First-principles data

We ran vdW-DF2 on the Sc3C2F (11-20) surface (P-3m1) (slab thickness = 5.0 Å) (remark: doubtful: it includes the strain energy of another functional's geometry) and found that its surface energy σ is 2.22 J/m2.